DFT results

r²SCAN predicts that a Zn atom (neighbours O at 1.91, 1.92, 2.06 and 2.29 Å; nearest metal Ga at 2.95 Å; 4.7 Å from the defect) at an O vacancy (charge +1; the missing O was bonded to 1 Ga and 3 Zn; nearest metals Ga at 1.8 Å, Zn at 1.9 Å, Zn at 2.3 Å, Zn at 2.7 Å and Zn at 3.0 Å) in a-In–Ga–Zn–O with cation ratio In:Ga:Zn = 1:3:6 (remark: a learned potential made the glass; this form is never the stable one in HSE06) has a s-channel spin population in the atom's projector augmented-wave sphere of 0.003 electrons, a p-projected spin density integrated over the atomic PAW sphere of 0.002 electrons and a d component of the site-projected spin magnetisation (PAW sphere) of 0.001 electrons.

r²SCAN gives an O atom (neighbours Ga at 1.88 Å (which has 4 O), Zn at 1.95 Å (4 O), Zn at 2.07 Å (4 O), Zn at 2.26 Å (5 O); H at 2.26 Å; 2.26 Å from the defect) at interstitial H (charge 0; as H on metal; nearest metals Zn at 1.8 Å, Ga at 2.6 Å, Ga at 2.7 Å, Ga at 2.9 Å and Zn at 3.1 Å) in a-In–Ga–Zn–O with cation ratio In:Ga:Zn = 2:3:1 (remark: a learned potential made the glass; this form is never the stable one in HSE06) a s-channel spin population in the atom's projector augmented-wave sphere of 0.007 electrons and a p-projected spin density integrated over the atomic PAW sphere of 0.123 electrons.

HSE06 on r2SCAN geometries predicts that an In atom (neighbours O at 2.07, 2.08, 2.14, 2.15 and 2.17 Å; nearest metal Zn at 2.94 Å; 4.42 Å from the defect) at an O vacancy (charge +1; the missing O was bonded to 1 In and 3 Zn; nearest metals Zn at 1.9 Å, Zn at 2.5 Å, In at 2.5 Å, Zn at 2.7 Å and Zn at 3.0 Å) in amorphous InZnO_x (In/Zn = 1/2) (remark: a learned potential made the glass; this form is never the stable one in HSE06) has a s-channel spin population in the atom's projector augmented-wave sphere of 0.000 electrons, a p-projected spin density integrated over the atomic PAW sphere of -0.001 electrons and a d component of the site-projected spin magnetisation (PAW sphere) of 0.001 electrons.

HSE06 on r2SCAN geometries gives an O atom (neighbours Ga at 1.86 Å (which has 5 O), Ga at 1.89 Å (3 O), Zn at 1.90 Å (4 O); 3.34 Å from the defect) at an O vacancy holding one H (charge 0; as H on metal; the missing O was bonded to 3 Ga; nearest metals Ga at 1.7 Å, Ga at 2.2 Å, Ga at 2.4 Å, Ga at 3.1 Å and Zn at 3.5 Å) in amorphous Ga-Zn oxide (Ga:Zn = 5:1) (remark: a learned potential made the glass; this form is never the stable one in HSE06) a s-channel spin population in the atom's projector augmented-wave sphere of 0.008 electrons and a p-projected spin density integrated over the atomic PAW sphere of 0.073 electrons.